Calculated properties

With r2SCAN+rVV10, we obtain for monoclinic SbBO₃ [C2/c, monoclinic] a magnetic moment per atom of 0.00 μB per atom.
With r2SCAN+rVV10, we obtain for cubic lithium rhodium antimonide LiRh₂Sb [Fm3̄m, cubic] a V/N of 14.3 A^3/atom.
Calculations on rhombohedral TmOCl [R3̄m, rhombohedral] with r²SCAN yield a r2SCAN high-frequency relative permittivity of 3.38.
Calculations on hexagonal potassium molybdenum telluride KMo₃Te₃ [P6₃/m, hexagonal] with r2SCAN+rVV10 yield a V/N of 26.5 A^3/atom.